Computed values

| Compound | Space group | Case | Functional | Remark | Result |
|---|---|---|---|---|---|
| Pd2 Pt3 Zn4 | P$\bar{3}$m1, #164 | (11$\bar{2}$0) surface plane, 8.5 Å thick film | HISS | doubtful: it includes the strain energy of another functional's geometry | γ$_{surf}$ 1.47 J/m2 |
| Au1 Pd9 Sn2 | P4/mmm, #123 | neutral palladium vacancy (V$_{Pd}$) (site 1 of 4), 24-atom supercell, referenced to the pure elements | r2SCAN meta-GGA | - | ΔE$_f$ 1.16 eV |